Computed values

| Compound | Symmetry | System | Method | Remark | Result |
|---|---|---|---|---|---|
| bixbyite In2O3 | Ia-3 | Pt on In's site, S6-symmetric In site, charge +2, 1 unpaired electron, no free-carrier scattering, 1e20 defects/cm³ | r2SCAN + T-matrix and Boltzmann transport | this method missed its lab check on dopants that give free carriers; leaves out scattering by the defect's spin or reorientation; sensitive to a small gap between the defect's levels | mean phonon-defect scattering rate from the mass change alone (0.5 THz) 0.0079 ns⁻¹; mean phonon-defect scattering rate from the mass change alone (1 THz) 0.14 ns⁻¹; mean phonon-defect scattering rate from the mass change alone (1.5 THz) 0.95 ns⁻¹; mean phonon-defect scattering rate from the mass change alone (2 THz) 5.3 ns⁻¹; mean phonon-defect scattering rate from the mass change alone (3 THz) 34 ns⁻¹; mean phonon-defect scattering rate from the mass change alone (4 THz) 27 ns⁻¹ |
| p(2×2)-reconstructed Ge(100) slab (initially adsorbate-free, tilted dimers) with HCl added at an areal density of 6.3 nm⁻² | - | recoil ejection of GeHCl2 from the surface, individual trajectory after a 3.146 eV surface-normal kick toward the vacuum on GeHCl₂ as a whole, linked to the slab by 1 Ge–Ge bond, its Ge located 1.80 Å below the uppermost atom, 1.28 nm² cell at 0 K | r2SCAN molecular dynamics | - | largest displacement in the slab (as the GeHCl2 comes clear) 0.77 Å |
| ZrSiO₄ (zirconium silicate) | I4₁/amd, No. 141 | V_O–V_O, charge -3, spin 1/2, about C1 symmetry, nucleus: Zr with 6 O at 2.13 to 2.72 Å and 1 Zr at 3.09 Å, 3.09 Å from the atom with the most spin | PBEsol on HSE06 geometries | hardly checked against measurements for such a metal; much of the isotropic part may be the PAW potential's error; the isotropic part is numerically unsure by about 3 MHz; the orbital term is left out, and may be large; the isotropic part lacks core polarization | isotropic ⁹¹Zr hyperfine coupling a -38.3 MHz |
| dissociation of adsorbed Al(CH₃)₃ into adsorbed Al(CH₃)₂ and CH₃ on Al-terminated RuAl(100) with 14.9 preadsorbed F atoms per nm² | - | surface cell area 1.07 nm² | harmonic transition-state theory on rev-vdW-DF2 | this method missed its lab check on clean surfaces' barriers; the surface itself rearranges | log10 of the forward rate constant in s⁻¹ (200 °C) 5.3; log10 of the forward rate constant in s⁻¹ (300 °C) 6.3; log10 of the forward rate constant in s⁻¹ (400 °C) 7.0; log10 of the backward rate constant in s⁻¹ (300 °C, per site at unit coverages) 3.0 |
| the reaction SiH3CH3* → SiH2CH3* + H* on Si-terminated tetragonal MoSi2(112) precovered with 6.5 Br per nm² | - | 1.24 nm² cell | optB88-vdW//rev-vdW-DF2 | the same calculation in rev-vdW-DF2 missed its lab check on clean surfaces' barriers; the layer has a lower arrangement that the search missed; the surface itself rearranges; the layer rearranges into a higher form than its reference, and a lower one may exist | energy of the transition state relative to the gas-phase reactant 0.91 eV |
| amorphous 4:2:3 indium-gallium-zinc oxide | - | In atom (bonded to 5 O; to 6 O without the defect; 2.41 Å from the defect) at an O vacancy (charge 0; the missing O was bonded to 2 In and 2 Zn; nearest metals Zn at 1.8 Å, In at 1.9 Å, Zn at 2.1 Å, In at 2.4 Å and Ga at 3.4 Å) | r2SCAN | not checked against measurements; a learned potential made the glass; with the core hole its sign may differ | initial-state In 1s binding-energy shift (relative to its element's mean in the defect-free film) 0.23 eV; initial-state In 1s binding-energy shift (relative to the same atom without the defect) 0.36 eV |
| amorphous GaZnO_x (Ga/Zn = 1/5) | - | Zn atom (bonded to 4 O; 3.76 Å from the defect) at an O vacancy with one H 2.3 Å away (charge -1; as H on metal; the missing O was bonded to 1 Ga and 3 Zn; the metals nearest to the vacant site are Zn at 1.3 Å, Ga at 1.5 Å, Zn at 2.0 Å, Zn at 2.4 Å and Zn at 3.5 Å) | r2SCAN | such values missed their lab check; a learned potential made the glass; metals trap two of the electrons, and in HSE06 such forms are almost never as stable as charge +1 | quadrupole coupling C_Q of ⁶⁷Zn 26.9 MHz; field-gradient asymmetry η 0.13 |
| TiSi₂ (titanium disilicide) | Cmcm, No. 63 | Ta impurity, chemical potentials bounded by the elemental phases or spontaneous vacancy formation, competing compounds not considered | RPBE on r2SCAN geometries | the same calculation in r2SCAN missed its lab check; this route is in doubt | equilibrium activation energy of diffusion by Ti vacancies, from its most stable site (Ti-rich) 7.40 eV; equilibrium activation energy of diffusion by Ti vacancies, from its most stable site (Si-rich) 5.98 eV |
| Zn substituting for Cu at the coincidence interface of Al-terminated θ-CuAl2(001) with two sheets of graphene | - | one solute atom per 1.08 nm², matched at 3:20 surface cells, rotated by 15°, graphene strained by 3.5% and -0.4% | r2SCAN+rVV10 | not checked against measurements; an idealized interface, with no sites tried inside the graphene | segregation energy from a substitutional site in bulk CuAl2 (negative if bound) (most stable site) -0.08 eV |
| amorphous 2:3:1 indium-gallium-zinc oxide | - | no defects | HSE06 on r2SCAN geometries | such values missed their lab check, which had only other elements; a learned potential made the glass | mean size of the quadrupole coupling C_Q of ¹¹⁵In (mean over 8 quenched samples) 214 MHz; mean size of the quadrupole coupling C_Q of ¹¹⁵In (lowest of 8 quenched samples) 201 MHz; mean size of the quadrupole coupling C_Q of ¹¹⁵In (highest of 8 quenched samples) 232 MHz; scatter (1σ) of the mean size of the quadrupole coupling C_Q of ¹¹⁵In (over 8 quenched samples) 12 MHz |
| step HCOOH* → HCOO* + H* on DMBD-precovered Ru(0001) (1.3 DMBD/nm²) | - | 1.59 nm² cell, dmbd: 2,3-dimethylbutadiene | RPBE//rev-vdW-DF2 | not checked against measurements | reaction energy (each species adsorbed separately) -0.87 eV |
| Ge dangling bond back-bonded to three Ge atoms near the GeO₂/Ge(111) interface | - | 1.0 Å into the Ge from interface 1, total charge 0, reaction: Ge• + H2 → Ge-H + H | RPBE + transition-state theory with a kT/h prefactor | one path at one site in one model; the released atom ends up bonded, not free; may include a change elsewhere in the stack; not checked against measurements | log10 of the zero-point-corrected reverse rate per second (at 125 °C) 5.1; log10 of the zero-point-corrected reverse rate per second (at 400 °C) 8.5 |